{"compound": "amorphous InGaZnO4 (cooled at 3 K/ps)", "system": "In atom (bonded to 5 O and 1 H; to 6 O without the defect; 1.99 Å from the defect) at an O vacancy holding two H (charge +2; as one H on metal and a hydroxyl; the missing O was bonded to 3 In and 1 Zn; nearest metals In at 2.1 Å, In at 2.1 Å, In at 2.6 Å, Zn at 2.7 Å and Ga at 3.2 Å)", "method": "DFT-r2SCAN", "remark": "not checked against measurements; a learned potential made the glass; without the cell's charged background, about 0.2 eV higher per unit of positive charge; with the core hole its sign may differ", "In 1s binding energy shift in the initial-state approximation, relative to the In mean in the pristine film [eV]": -0.02, "initial-state ΔBE(In 1s) vs. the same atom without the defect [eV]": 0.47}